First-principles data

According to rev-vdW-DF2, a Sb_{Si} center (8-fold site) in Ru5Si3 in Pbam (1/12 substitution) has a density of states within about 0.4 eV of the Fermi level of 0.775 states/eV per atom. According to hybrid DFT (HSE06), Ag5Al in Pmmn (remark: doubtful) has a density of states within about 0.4 eV of the Fermi level of 0.266 states/eV per atom. According to DFT (r2SCAN), Sr2Au3Zn4Sn in P-4m2 has a density of states within about 0.4 eV of the Fermi level of 0.411 states/eV per atom. According to optB88-vdW, LiFePb2O6 in R3 has a density of states within about 0.4 eV of the Fermi level of 0.321 states/eV per atom, a spin polarisation near the Fermi level of -71.62 % and a largest spin moment on one atom of 1.288 μB.